Calculated properties

Crystal, Symmetry, System, Theory, Result
La2SiO5, P21/c, "Y substituting for La (8-fold site), 1 in 8", r²SCAN, substitutional energy 0.18 eV
TlRuOCl4, -, "neutral thallium vacancy defect (Vac(Tl)) in a sheet, 28-site supercell", r2SCAN+SOC, average DOS within approximately ±0.4 eV of the Fermi level 0.443 states/eV per atom